Formula & Case & Method & Cesium storage capacity with a lower cutoff voltage of 0.05 V [mAh/g] \\
\hline
rocksalt titanium nitride & metal: Cs, role: anode & r2SCAN meta-GGA & 0 \\